DFT results

## In7P6As (space group Imm2)
PET-OMat-S (machine-learned potential) results
remark: without LO-TO splitting
ω_max(Γ): 320 cm-1

## trigonal In2GaN3 (space group P-3m1, no. 164), biaxially strained by +0.75% in the (10-10) plane
LDA results
remark: without LO-TO splitting
ω_max(Γ): 567 cm-1

## trigonal Sn3GeSi2 (space group P3m1, no. 156)
GGA-PBE results
remark: without LO-TO splitting
ω_max(Γ): 359 cm-1

## orthorhombic TaCr2MoN4 (space group Pmm2, no. 25)
SevenNet-0 (machine-learned potential) results
remark: without LO-TO splitting
ω_max(Γ): 557 cm-1

## WTeSe, free-standing 2D crystal
PET-OMAD-S (machine-learned potential) results
remark: without LO-TO splitting
ω_max(Γ): 282 cm-1

## trigonal ordered Mg0.5Zn0.5Se (space group P3m1, no. 156)
SevenNet-0 (machine-learned potential) results
remark: without LO-TO splitting
ω_max(Γ): 292 cm-1

## trigonal CaBe2As2 (space group P-3m1, no. 164), +1% axial strain in the [0001] direction
r²SCAN results
remark: without LO-TO splitting
ω_max(Γ): 470 cm-1

## cubic LaHF (space group F-43m, no. 216), external pressure of 12 GPa
LDA results
remark: doubtful; without LO-TO splitting
ω_max(Γ): 1015 cm-1

## orthorhombic ScCuOTe (space group Pmm2, no. 25), biaxially strained by +3% in the (001) plane
GGA-PBEsol results
remark: without LO-TO splitting
ω_max(Γ): 291 cm-1

## tetragonal ordered Mg2Sn0.5Ge0.5 (space group P4/mmm, no. 123)
r²SCAN results
remark: without LO-TO splitting
ω_max(Γ): 319 cm-1

## Cd3HgS4 (space group P3m1)
Stillinger-Weber (force field) results
remark: without LO-TO splitting
ω_max(Γ): 379 cm-1

## hexagonal Zn2InAlO5 (space group P6_3/mmc, no. 194), biaxially strained by +1% in the (0001) plane
GGA-PBEsol results
remark: without LO-TO splitting
ω_max(Γ): 726 cm-1

## monoclinic CoIrSi2 (space group P2_1, no. 4)
MACE-MPA-0 (machine-learned potential) results
remark: without LO-TO splitting
ω_max(Γ): 409 cm-1

## double perovskite Cs2CuBiCl6 (space group Fm-3m), at 8 GPa
GGA-PBEsol results
remark: without LO-TO splitting
ω_max(Γ): 359 cm-1

## cubic Hf3AlC (space group Pm-3m, no. 221)
LDA results
remark: without LO-TO splitting
ω_max(Γ): 653 cm-1

## trigonal ZrNb4VN6 (space group P3m1, no. 156)
PET-OMat-S (machine-learned potential) results
remark: without LO-TO splitting
ω_max(Γ): 551 cm-1

## orthorhombic ordered AlP0.5As0.25Sb0.25 (space group Pmm2, no. 25), under uniaxial strain of +2% in the [010] direction, other dimensions fixed
GGA-PBEsol results
remark: without LO-TO splitting
ω_max(Γ): 391 cm-1

## Co3Pt2Ni3 (space group P4mm)
EAM (force field) results
remark: without LO-TO splitting
ω_max(Γ): 283 cm-1

## Al4As3Sb (space group Pmm2)
GFN1-xTB (tight binding) results
remark: without LO-TO splitting
ω_max(Γ): 358 cm-1

## trigonal NbTa2C3 (space group P-3m1, no. 164)
MACE-MPA-0 (machine-learned potential) results
remark: without LO-TO splitting
ω_max(Γ): 678 cm-1

## trigonal ordered HgSe0.5Te0.5 (space group P3m1, no. 156)
GGA-PBE results
remark: without LO-TO splitting
ω_max(Γ): 149 cm-1

## hexagonal ordered AlSe0.5S0.5 (space group P-6m2, no. 187)
PET-MAD-S 1.6+D3(BJ) (machine-learned potential) results
remark: without LO-TO splitting
ω_max(Γ): 460 cm-1

## tetragonal ordered CdS0.5Se0.5 (space group P4/mmm, no. 123)
MACE-MPA-0 (machine-learned potential) results
remark: without LO-TO splitting
ω_max(Γ): 188 cm-1

## IrSi2 (space group Fm-3m), +1.2% uniaxial strain along [001]
GGA-PBEsol results
remark: without LO-TO splitting
ω_max(Γ): 319 cm-1